Q: What does r2SCAN give for the (10-11) surface of CaYZn17 (R3m)?
A: The surface energy is 1.13 J/m².

Task: estimate the r2SCAN+rVV10 result for a (10-1) slab of Sr<sub>3</sub>MgCdSb<sub>2</sub>Te<sub>2</sub> (#10).
Answer: surface energy 0.63 J/m²

Task: estimate the r2SCAN+rVV10 result for a (331) slab of Li<sub>2</sub>PtSn (#216).
Answer: surface energy 1.07 J/m²

Task: estimate the r2SCAN result for a (100) slab of Sr<sub>4</sub>Ru<sub>7</sub>Sb<sub>8</sub> (#51).
Answer: surface energy 0.73 J/m²

Q: What does r2SCAN give for a (0001) slab of zinc metagermanate (#151)?
A: The surface energy is 0.55 J/m².

Q: What does r2SCAN give for a (111) slab of potassamide (#11)?
A: The surface energy is 0.13 J/m².

Q: What does r2SCAN give for a (001) slab of Cs<sub>2</sub>Cu<sub>2</sub>ThS<sub>4</sub> (#12)?
A: The surface energy is 0.24 J/m².

Task: estimate the r2SCAN result for a (001) slab of Mg<sub>2</sub>MoO<sub>5</sub> (#12).
Answer: surface energy 0.43 J/m²

Q: What does r2SCAN give for a (10-11) slab of LaZr<sub>2</sub>N<sub>3</sub> (#164)?
A: The surface energy is 1.58 J/m².

Q: What does r2SCAN give for a (010) slab of Cu<sub>2</sub>Al (#63)?
A: The surface energy is 1.25 J/m².

Q: What does r2SCAN give for a (10-10) slab of Mn<sub>4</sub>FeGe<sub>3</sub> (#162)?
A: The surface energy is 1.37 J/m².

Task: estimate the r2SCAN result for a (101) slab of La<sub>3</sub>NbO<sub>7</sub> (#63).
Answer: surface energy 0.88 J/m²